1. slab of Pca2_1 Hf0.5Zr0.5O2(001) in contact on both sides with the Si face of short-circuited CoSi2(001) electrodes, 8 cation planes thick, ordered alloy, fluorite-type CoSi2 strained to fit the film, abrupt single-domain model, polarization counted from cubic fluorite, with 1/2 F added for each outermost cation at its top interface: LDA on r2SCAN+rVV10 geometries (remark: not checked against measurements; the electrode is strained by up to 5.1%; an electrode reconstructed; such voltages were far off in lab checks, mostly with the wrong sign) built-in voltage (top electron barrier minus bottom, at zero displacement field) -0.01 V
2. a shorted capacitor of polar (Pca21) Hf0.5Zr0.5O2 (001) between Mo(110) electrodes, 8 cation planes thick, ordered alloy, bcc Mo strained to fit the film, abrupt single-domain model, polarization counted from cubic fluorite, with Pt in place of the metal of the electrode's first plane at its top interface: RPBE on r2SCAN+rVV10 geometries (remark: not checked against measurements; an electrode reconstructed; such voltages were far off in lab checks, mostly with the wrong sign) built-in voltage (top electron barrier minus bottom, at zero displacement field) 0.92 V
3. a shorted capacitor of tetragonal (P4mm) PbZr0.5Ti0.5O3 (001) between Co-ended CoAl(001) electrodes, 16 cation planes thick, ending in (Zr,Ti)O2 below and PbO above, ordered alloy, CsCl-type CoAl strained to fit the film, abrupt single-domain model: LDA on r2SCAN+rVV10 geometries (remark: not checked against measurements; sensitive to spin; a band edge may be pinned at the Fermi level; a band edge is near the Fermi level in r2SCAN+rVV10, so carriers may spill into the film; such voltages were far off in lab checks, mostly with the wrong sign) built-in voltage (top electron barrier minus bottom, at zero displacement field) 0.23 V
4. polar Pca2_1 Hf0.5Zr0.5O2(001) slab between the Ti faces of two TiN(111) electrodes shorted together, 8 cation planes thick, ordered alloy, rock-salt TiN strained to fit the film, abrupt single-domain model, polarization counted from cubic fluorite, with 1/2 F added for each outermost cation at its top interface: LDA on r2SCAN+rVV10 geometries (remark: not checked against measurements; sensitive to spin; such voltages were far off in lab checks, mostly with the wrong sign) built-in voltage (top electron barrier minus bottom, at zero displacement field) 0.08 V
5. ferroelectric Pca2_1 HfO2(001) film sandwiched between Mo(110) electrodes under short-circuit conditions, 8 cation planes thick, bcc Mo strained to fit the film, abrupt single-domain model, polarization counted from cubic fluorite, with 1 O removed for each outermost cation at its top interface: LDA on r2SCAN+rVV10 geometries (remark: not checked against measurements; such voltages were far off in lab checks, mostly with the wrong sign) built-in voltage (top electron barrier minus bottom, at zero displacement field) -0.81 V
6. ferroelectric Pca2_1 HfO2(111) film sandwiched between Ru(0001) electrodes under short-circuit conditions, 6 cation planes thick, hcp Ru strained to fit the film, abrupt single-domain model, polarization counted from cubic fluorite, with 1/2 O added and 1/2 H added for each outermost cation at its top interface: RPBE on r2SCAN+rVV10 geometries (remark: not checked against measurements; such voltages were far off in lab checks, mostly with the wrong sign) built-in voltage (top electron barrier minus bottom, at zero displacement field) 0.20 V
7. a shorted capacitor of polar (Pca21) Hf0.5Zr0.5O2 (111) between Rh(111) electrodes, 6 cation planes thick, ordered alloy, fcc Rh strained to fit the film, abrupt single-domain model, polarization counted from cubic fluorite, with 1/2 F added for each outermost cation at its top interface: LDA on r2SCAN+rVV10 geometries (remark: not checked against measurements; rough, as the potential in the film isn't linear; such voltages were far off in lab checks, mostly with the wrong sign) built-in voltage (top electron barrier minus bottom, at zero displacement field) 0.06 V
8. ferroelectric Pca2_1 Hf0.5Zr0.5O2(001) film sandwiched between W(110) electrodes under short-circuit conditions, 8 cation planes thick, ordered alloy, bcc W strained to fit the film, abrupt single-domain model, polarization counted from cubic fluorite, with 1 O removed for each outermost cation at its top interface: PBEsol on r2SCAN+rVV10 geometries (remark: not checked against measurements; such voltages were far off in lab checks, mostly with the wrong sign) built-in voltage (top electron barrier minus bottom, at zero displacement field) -0.67 V
9. (0001)-oriented wurtzite Al0.67Sc0.33N between shorted (110)-oriented tungsten electrodes, 8 cation planes thick, ordered alloy with zigzag chains of the rarer cation, bcc W strained to fit the film, abrupt single-domain model, with 1/3 N added for each outermost cation at its top interface: TASK on r2SCAN+rVV10 geometries (remark: not checked against measurements; such voltages were far off in lab checks, mostly with the wrong sign) built-in voltage (top electron barrier minus bottom, at zero displacement field) 0.22 V
10. Ir(111)/Pca2_1-Hf0.5Zr0.5O2(111)/Ir(111) junction in short circuit, 6 cation planes thick, ordered alloy, fcc Ir strained to fit the film, abrupt single-domain model, polarization counted from cubic fluorite, with 1/2 H added for each outermost cation at its top interface: PBEsol on r2SCAN+rVV10 geometries (remark: not checked against measurements; such voltages were far off in lab checks, mostly with the wrong sign) built-in voltage (top electron barrier minus bottom, at zero displacement field) -0.09 V
11. polar Pca2_1 HfO2(001) slab between the Ti faces of two TiN(111) electrodes shorted together, 8 cation planes thick, rock-salt TiN strained to fit the film, abrupt single-domain model, polarization counted from cubic fluorite, with 1 O added for each outermost cation at its top interface: TASK on r2SCAN+rVV10 geometries (remark: not checked against measurements; such voltages were far off in lab checks, mostly with the wrong sign) built-in voltage (top electron barrier minus bottom, at zero displacement field) -0.03 V